Calculated properties

## Mo3Si (trimolybdenum silicide) [Pm-3n], freestanding NW (wire axis ∥ [110], D = 0.43 nm), 7 atoms per repeat, as Mo5Si2
DFT-r2SCAN results
remark: this method missed its lab check on elements' work functions; magnetic here, unlike the bulk, perhaps spuriously; counted from a Fermi level inside its gap
work function: 3.68 eV

## TiAl (titanium monoaluminide) [P4/mmm], L10 structure, in biaxial tension in (001), equal strains in the plane, free along its normal
DFT-r2SCAN results
remark: run without spin, though a magnetic state lies lower at the highest stress
mean in-plane true stress (at 0.8% biaxial strain): 1.51 GPa
mean in-plane true stress (at 2% biaxial strain): 3.53 GPa
mean in-plane true stress (at 4% biaxial strain): 5.96 GPa
mean in-plane true stress (at 6% biaxial strain): 7.93 GPa

## aqueous etching of the Hf–O linkage of the cluster Hf(OH)3-OAl(OH)2(H2O), a model of doped or mixed HfO2, by H3PO4, 3 further explicit waters, etchant at 1 mol/L, a path on which the metal first binds the new group
PBE0-D3(BJ)/SMD//B3LYP-D4 results
remark: this method missed its lab check; the metal has fewer neighbors than in many solids, so may react far more easily than its film; the metal may hold too few waters; ωB97M-V's barriers on metals are below measured ones; forms with a further bridge, which can be much lower, were left out
Gibbs energy barrier at 25 °C (largest rise from the reactants or any minimum reached first): 39.7 kJ/mol
log10 of the Eyring rate per bond in s⁻¹ (25 °C, 1 mol/L of etchant): 5.8

## amorphous Al2O3 bearing 7.2 OH groups per square nanometer, O atom (bonded to C and Hf; one of 3 alike) of intact adsorbed Hf(OEt)4, coverage 0.45 per nm²
PBEsol ΔSCF on r2SCAN+rVV10 geometries results
remark: its lab check passed, but had no case like this; one small patch, and a learned potential made the glass; the surface is metastable, as it has a lower form; a bond of the surface opens
core-level O 1s binding energy (from the vacuum level of the adsorbate-free surface, calibrated to one measured line): 535.49 eV
core-level O 1s binding-energy shift (relative to the substrate's own line): -0.55 eV

## the reaction Al(CH3)3F* → Al(CH3)3* + F* on Al-terminated Al3Ta(110) precovered with 8.6 C per nm², 1.4 nm² cell
rev-vdW-DF2 results
remark: this method missed its lab check on clean surfaces' barriers; the layer has a lower arrangement that the search missed; the surface itself rearranges; counts from the reactant's rearranged layer; may include a further rebuilding of the surface; the clean surface's value is doubtful; further bonds break past the saddle
energy of the transition state less that on the clean surface, both relative to the gas: -0.67 eV

## (Ca, Si)-codoped w-GaN with Ca on 16.7% and Si on 16.7% of cation sites, (0001) film at 0% biaxial strain, one quasi-random Ga32Ca8Si8N48 cell, uniform polarization reversal through the layered hexagonal structure
r2SCAN+rVV10 results
remark: this method missed its lab check; real films switch at far lower fields
intrinsic coercive field from the path's steepest slope (forward): 44.1 MV/cm
intrinsic coercive field from the path's steepest slope (backward): 47.1 MV/cm

## diamond (carbon), substitutional yttrium, charge +2, spin 3/2, about C3v symmetry
r2SCAN on HSE06 geometries results
remark: the ground state is unsure
net spin on all the C atoms: 2.72 electrons
net spin on all the Y atoms: 0.28 electrons

## Pd at the Rh/β-Si3N4 coincidence phase boundary, (111) plane of Rh against (0001) plane of β-Si3N4, most stable site, one solute atom per 1.56 nm², matched at 25:3 surface cells, rotated by 30°, Si3N4 strained by 2% and 2%
DFT-r2SCAN results
remark: an idealized interface, with no sites tried inside the Si3N4
shortest Pd-Rh distance from the solute: 2.64 Å
shortest Pd-Si distance from the solute: 2.81 Å
shortest Pd-N distance from the solute: 2.95 Å
Bader charge of the Pd solute: -0.05 e
Hirshfeld magnetic moment of the Pd solute: 0.00 μB
Voronoi volume of the Pd solute: 15.5 Å³

## A-lanthanum(III) oxide, complex formed by a vacancy on the oxygen sublattice and zirconium replacing lanthanum, charge -2, spin 3/2, on the O site with 4 La at a mean 2.39 Å, about C3v symmetry, nucleus: La with 7 O at 2.36 to 2.79 Å, 3.7 Å from the atom with the most spin
r2SCAN on HSE06 geometries results
remark: hardly checked against measurements for such a metal; the orbital term is left out, and may be large; the isotropic part lacks core polarization
isotropic ¹³⁹La hyperfine coupling a: 58.1 MHz
axial ¹³⁹La hyperfine coupling b (A∥ = a + 2b): 6.33 MHz

## Cu(NH2OH)3⁺ (aq), trigonal planar, singlet, ligand bound by 3 amine N, protonated at O on N ×3; ligand, in any protonation state: hydroxylamine
B3LYP-D4/C-PCM with no outer waters results
shortest bond length from Cu to the ligand's amine N: 2.000 Å
longest bond length from Cu to the ligand's amine N: 2.075 Å

## Ni2Al3 [P-3m1], iron diffusion by exchange with a vacancy, on Ni's site, paired with a vacancy of Ni
PBEsol on r2SCAN geometries results
remark: not checked against measurements; the whole cell distorts, so it may depend on the cell's size; activation energies built on it missed their lab check
migration barrier (within the (001) plane): 2.83 eV
upper bound on the migration barrier (in all three dimensions): 2.83 eV
top of the highest hop in which the guest moves (above the lowest guest-vacancy pair): 2.83 eV

## ordered In0.25Al0.75P [P-43m], cobalt replacing aluminum, an ordered alloy, in the growth that favours it most, with chemical potentials relative to the elements of -0.53 eV for Co and -0.98 eV for Al
r2SCAN with HSE06 band edges results
remark: not checked against measurements
formation energy with Fermi level at valence band top (charge +2): 1.64 eV
formation energy with Fermi level at valence band top (charge +1): 1.56 eV
formation energy with Fermi level at valence band top (charge 0): 2.00 eV
formation energy with Fermi level at valence band top (charge -1): 2.74 eV
formation energy with Fermi level at valence band top (charge -2): 5.21 eV
formation energy with Fermi level in mid gap: 1.54 eV

## MoN (molybdenum mononitride) [Pnma], gallium replacing molybdenum
PBEsol on r2SCAN geometries results
remark: not checked against measurements; the perfect host can distort, which makes this less sure
solution energy (against bulk Ga and bulk Mo): 2.04 eV

## bare In2O3(111) in the bixbyite structure, band of the In-O stretch of O bonded to In and Mo (2 modes per cell) at the reacting site after the step MoO2Cl2 → MoO2Cl* + Cl*, 1.8 nm² cell
r2SCAN+rVV10 results
remark: not checked against measurements; other bonds also changed, which the equation doesn't show; noisy force constants; the product may have lower forms; less sure, as it couples to atoms that were held
infrared intensity (per cell, field normal to the surface): 17 km/mol

## Ga2O3 in the amorphous phase, Ga atom (bonded to 4 O and 1 H; to 5 O without the defect; 1.81 Å from the defect) at an O vacancy with one H 2.6 Å away (charge -1; as H on metal; the missing O was bonded to 4 Ga; the metals nearest to the vacant site are Ga at 1.5 Å, Ga at 1.8 Å, Ga at 2.3 Å, Ga at 2.3 Å and Ga at 3.3 Å)
LAK on r2SCAN geometries results
remark: such values missed their lab check; a learned potential made the glass; metals trap two of the electrons
quadrupole coupling C_Q of ⁷¹Ga: -13.1 MHz

## diamond cubic Si [Fd-3m], Pt on Si's site next to Sn on Si's site, in its lowest form at each charge
DFT-HSE06 results
change in formation energy at a hydrostatic volume change of -1.5% (charge -1, Fermi level at the valence band top): 90 meV
change in formation energy at a hydrostatic volume change of +1.5% (charge -1, Fermi level at the valence band top): -89 meV
change in formation energy at +2% biaxial strain in the (001) plane in the most favourable orientation (charge -1, Fermi level at the valence band top): -507 meV
change in formation energy at -1% strain under uniaxial stress along [110] in the most favourable orientation (charge -1, Fermi level at the valence band top): -106 meV
change in formation energy at +1% strain under uniaxial stress along [110] in the most favourable orientation (charge -1, Fermi level at the valence band top): -173 meV

## single magnesium atom on the (110) face of tantalum
r2SCAN+rVV10 results
remark: this method missed its lab check on metal adatoms
adsorption energy from the free atom (negative if bound): -2.382 eV

## the aqueous cleavage of the B-O bond of BF2-OSi(OH)3 (a cluster model of borosilicate glass) by H2F3⁻, 3 further explicit waters, etchant at 1 mol/L, associative path
r2SCAN-D4/SMD//B3LYP-D4 results
remark: this method missed its lab check
Gibbs energy of the reactant complex relative to the separated reactants (25 °C): -9.2 kJ/mol
Gibbs energy of the first intermediate relative to the separated reactants (adduct, 25 °C): -51.2 kJ/mol
Gibbs energy of the second intermediate relative to the separated reactants (adduct, 25 °C): -35.6 kJ/mol
Gibbs energy of the third transition state relative to the separated reactants (B-F forms and B-O breaks, 25 °C): 16.3 kJ/mol
Gibbs energy of the product complex relative to the separated reactants (25 °C): -80.7 kJ/mol

## wurtzite aluminium nitride, complex formed by a hydrogen interstitial defect and scandium replacing aluminum, net spin 0 μB at charge +1 and 1 μB at charge 0, in a metastable form at charge 0
HISS results
remark: one charge is never the lowest (negative U); such values missed their lab check
emission width at 0 K (hole capture at charge 0): 0.66 eV

## CH3C(CH2)N* dissociation to CH2C(CH2)N* and H* on NiSi(010) with mixed Ni/Si termination (indexed with b < a < c)
harmonic transition-state theory on r2SCAN+rVV10//rev-vdW-DF2 results
remark: the same calculation in rev-vdW-DF2 missed its lab check on barriers
log10 of the forward rate constant in s⁻¹ (200 °C): 6.7
log10 of the forward rate constant in s⁻¹ (300 °C): 7.7
log10 of the forward rate constant in s⁻¹ (400 °C): 8.4
log10 of the backward rate constant in s⁻¹ (300 °C, per site at unit coverages): 5.2

## HfO2:Sn (6.25 cat%) in the monoclinic P21/c phase, clamped to the polar phase's (111) plane at -2% biaxial strain, in its own lowest orientation, one quasi-random Hf30Sn2O64 cell
r2SCAN+rVV10 results
remark: not checked against measurements; the monoclinic phase is strongly distorted
energy relative to the polar Pca21 film: 2.6 meV per formula unit

## interstitially incorporated Au in amorphous Ni50Ta50, relaxed from the largest voids, mean over sites
DFT-r2SCAN results
remark: a learned potential made the glass
Bader charge of Au (at the easiest hop's saddle): -1.19 e
Bader volume of Au (at the easiest hop's saddle): 20.2 Å³
magnetic moment of Au (at the easiest hop's saddle): 0 μB
distance from Au to its nearest atom (at the easiest hop's saddle): 2.49 Å

## SiH2I2 adsorbed on Si-terminated CoSi2(111) precovered with 3.4 (EtCp) per nm², 1.49 nm² cell
rev-vdW-DF2 results
remark: the layer has a lower arrangement that the search missed
I-Si bond length within the adsorbate: 2.46 Å
Si-H bond length within the adsorbate: 1.48 Å

## reaction MoO2Br2* → MoO2Br* + Br* on Si-terminated tetragonal MoSi2(112) precovered with 4.0 N(CH3)2 per nm², 1.24 nm² cell
optB88-vdW//rev-vdW-DF2 results
remark: the same calculation in rev-vdW-DF2 missed its lab check on clean surfaces' barriers; the surface itself rearranges; the saddle has no imaginary mode on a rigid slab
activation barrier from the adsorbed reactant: 0.24 eV

## gaseous AsH2, name: arsenic dihydride
G0W0@ωB97X-D3(BJ)//ωB97X-D3(BJ) results
remark: not checked against measurements
binding energy of occupied level 1 (counted from the highest, with levels of like energy grouped): 9.4 eV
binding energy of occupied level 2 (counted from the highest, with levels of like energy grouped): 10.9 eV
binding energy of occupied level 3 (counted from the highest, with levels of like energy grouped): 11.4 eV
binding energy of occupied level 4 (counted from the highest, with levels of like energy grouped): 13.1 eV
binding energy of occupied level 5 (counted from the highest, with levels of like energy grouped): 19.6 eV
binding energy of occupied level 6 (counted from the highest, with levels of like energy grouped): 20.6 eV

## Hf0.5Zr0.5O2 (polar orthorhombic Pca2₁) doped with Sr on 6.25% of the cation sublattice and charge-balanced by vacancies on 3.12% of O sites, clamped to the polar phase's (111) plane at +2% biaxial strain, in its own lowest orientation, one quasi-random Hf15Zr15Sr2O62 cell
DFT-r2SCAN results
remark: not checked against measurements; the best-oriented polar phase is strongly distorted
energy relative to the polar Pca21 film: 0.3 meV per formula unit

## ordered Hf0.5Zr0.5O2 [Pc], complex formed by a hydrogen interstitial defect and lanthanum replacing hafnium, polar orthorhombic phase, Hf and Zr in alternate (001) planes, charge +1, spin 1/2, about C1 symmetry, nucleus: Zr with 7 O at 2.02 to 2.30 Å, 4.01 Å from the atom with the most spin
PBEsol on HSE06 geometries results
remark: a lower, rearranged state exists; the isotropic part is numerically unsure by about 3 MHz; the isotropic part lacks core polarization
isotropic ⁹¹Zr hyperfine coupling a: -8.92 MHz

## neutral Si–N hydrolysis of Si(OH)3-NHSiH3 (Si3N4 cluster model) in water, 6 further explicit waters, in pure water, associative path
B3LYP-D4/C-PCM results
remark: this method missed its lab check; ωB97M-V's Si-N barriers are far below those from measured etch rates
Gibbs energy rise at 25 °C (between the two points that set ωB97M-V's barrier): 71.6 kJ/mol

## diamond-cubic germanium [Fd-3m], complex formed by substitutional tin and substitutional nitrogen, in its lowest form at each charge
DFT-HSE06 results
relaxation volume (charge -1, Fermi level at the valence band top): -10.0 Å³
relaxation volume (charge -1, Fermi level at the conduction band bottom): -18.2 Å³
slope of the formation energy with tensile biaxial strain in the (001) plane (charge -1, Fermi level at the valence band top, minimum over orientations): 29 meV/%
slope of the formation energy with tensile biaxial strain in the (001) plane (charge -1, Fermi level at the valence band top, maximum over orientations): 119 meV/%
slope of the formation energy with tensile strain under uniaxial stress along [110] (charge -1, Fermi level at the valence band top, minimum over orientations): -52 meV/%
slope of the formation energy with tensile strain under uniaxial stress along [110] (charge -1, Fermi level at the valence band top, maximum over orientations): 98 meV/%

## amorphous gallium-zinc oxide (1:1 Ga:Zn), Ga atom (neighbours O at 1.85, 1.87 and 1.90 Å; H at 1.63 Å; nearest metal Zn at 2.95 Å; 1.63 Å from the defect) at an O vacancy holding one H (charge 0; as H on metal; the missing O was bonded to 3 Ga; nearest metals Ga at 1.9 Å, Ga at 2.0 Å, Ga at 2.4 Å, Zn at 2.9 Å and Zn at 3.4 Å)
HSE06 on r2SCAN geometries results
remark: a learned potential made the glass; it may ionize in a larger cell; this form is never the stable one in HSE06
net s spin on the atom (in its PAW sphere): 0.074 electrons
net p spin on the atom (in its PAW sphere): 0.049 electrons
net d spin on the atom (in its PAW sphere): 0.002 electrons

## bare Al(111), surface Al atom (bonded to 9 Al, and to Al of the adsorbate; level with the adsorbate-free surface's top heavy atom; one of 2 alike) beside the adsorbed product of the step AlMe2(OiPr) → AlMe(OiPr)* + Me*, coverage 0.91 per nm²
r2SCAN on r2SCAN+rVV10 geometries results
remark: the product may have lower forms
Bader charge of Al (ground state): -0.07 e
Bader charge of Al (with the core hole, counting its charge): -1.66 e

## HfOsP [P-62m]
RPBE results
remark: not checked against measurements; the phonons aren't converged; the lattice has imaginary phonons at 295 K in one or more functionals
product ρλ of resistivity and mean free path (constant mean free path, along a): 33.6 ×10⁻¹⁶ Ω m²
product ρλ of resistivity and mean free path (constant mean free path, along c): 7.81 ×10⁻¹⁶ Ω m²
product ρλ of resistivity and mean free path (constant mean free path, averaged over directions): 16.0 ×10⁻¹⁶ Ω m²